Simulation summary

When a shorted capacitor of polar (Pca21) Hf0.5Zr0.5O2 (111) between Pt(111) electrodes (6 cation planes thick, ordered alloy, fcc Pt strained to fit the film, abrupt single-domain model, polarization counted from cubic fluorite, with 1/2 O removed for each outermost cation at its top interface, polarized away from the top interface) is calculated with r2SCAN+rVV10 (remark: not checked against measurements), the P_z(film center)/P_z(bulk) is 104 %. We ran r2SCAN+rVV10 on a ferroelectric Pca2_1 Hf0.5Zr0.5O2(001) film sandwiched between V(111) electrodes under short-circuit conditions (8-cation-layer monodomain ordered-alloy film, abrupt interfaces, body-centered cubic vanadium strained to match, cubic fluorite as the polarization reference) (remark: not checked against measurements; an electrode reconstructed) and found that its P_z(film center)/P_z(bulk) is 104 %. We ran r2SCAN+rVV10 on a short-circuited TiN(111)/ZrO2(001)/TiN(111) capacitor with a polar Pca2_1 film and Ti-terminated electrodes (8 cation planes thick, rock-salt TiN strained to fit the film, abrupt single-domain model, polarization counted from cubic fluorite, with 1/2 O added for each outermost cation at its top interface, polarized toward the top interface) (remark: not checked against measurements) and found that its P_z(film center)/P_z(bulk) is 89 %. We ran r2SCAN+rVV10 on a short-circuited Mo(110)/wurtzite ZnO(0001)/Mo(110) capacitor (thickness 8 cation planes, bcc Mo lattice-matched to the film, single-domain) (remark: not checked against measurements; an interface reacted; carriers spilled into the film in r2SCAN+rVV10, so barriers and fields reflect a pinned band edge, not the interface) and found that its P_z(film center)/P_z(bulk) is 100 %. We ran r2SCAN+rVV10 on a short-circuited Mo(110)/wurtzite Al0.67Sc0.33N(0001)/Mo(110) capacitor (8 cation planes thick, ordered alloy with zigzag chains of the rarer cation, bcc Mo strained to fit the film, abrupt single-domain model, with Nb in place of the metal of the electrode's first plane at its top interface, polarized toward the top interface) (remark: not checked against measurements) and found that its P_z(film center)/P_z(bulk) is 102 %. When a shorted capacitor of wurtzite Ga0.67Sc0.33N (0001) between Cu(111) electrodes (8 cation planes thick, ordered alloy with zigzag chains of the rarer cation, fcc Cu strained to fit the film, abrupt single-domain model) is calculated with r2SCAN+rVV10 (remark: not checked against measurements), the P_z(film center)/P_z(bulk) is 100 %. We ran r2SCAN+rVV10 on a short-circuited Ni(111)/wurtzite Al0.75Y0.25N(0001)/Ni(111) capacitor (8 cation layers, ordered zigzag chains of the minority cation, mismatch taken up by straining the fcc Ni, abrupt interfaces, no domain walls) (remark: not checked against measurements) and found that its P_z(film center)/P_z(bulk) is 101 %. When (0001)-oriented wurtzite-type Ga0.67Sc0.33N between Hf(0001) electrodes at zero bias (single-domain film of 8 cation layers, zigzag-chain ordering of the minority cation, hcp Hf coherently strained to the film) is calculated with r2SCAN+rVV10 (remark: not checked against measurements; an interface reacted), the P_z(film center)/P_z(bulk) is 102 %. When a shorted capacitor of polar (Pca21) ZrO2 (001) on Ti-ended TiN(111) and under Mo(110) (8 cation planes thick, rock-salt TiN and bcc Mo strained to fit the film, abrupt single-domain model, polarization counted from cubic fluorite, polarized away from the top interface) is calculated with r2SCAN+rVV10 (remark: not checked against measurements; a band edge is near the Fermi level in r2SCAN+rVV10, so carriers may spill into the film), the P_z(film center)/P_z(bulk) is 74 %. When a shorted capacitor of (0001)-oriented wurtzite-type GaN with (001)-oriented, NbO2-terminated SrNbO3 electrodes (8-cation-layer film, cubic perovskite SrNbO3 coherently strained to the film, monodomain) is calculated with r2SCAN+rVV10 (remark: not checked against measurements; an interface reacted), the P_z(film center)/P_z(bulk) is 100 %. When a shorted capacitor of polar (Pca21) Hf0.5Zr0.5O2 (001) between W(110) electrodes (8 cation planes thick, ordered alloy, bcc W strained to fit the film, abrupt single-domain model, polarization counted from cubic fluorite, with Ru in place of the metal of the electrode's first plane at its top interface, polarized away from the top interface) is calculated with r2SCAN+rVV10 (remark: not checked against measurements), the P_z(film center)/P_z(bulk) is 102 %. We ran r2SCAN+rVV10 on a slab of Pca2_1 Hf0.5Zr0.5O2(111) in contact on both sides with the (111) surface of short-circuited rhodium electrodes (6 cation planes thick, ordered alloy, fcc Rh strained to fit the film, abrupt single-domain model, polarization counted from cubic fluorite, with 1/2 O removed and 1/2 F added for each outermost cation at its top interface, polarized toward the top interface) (remark: not checked against measurements) and found that its P_z(film center)/P_z(bulk) is 100 %.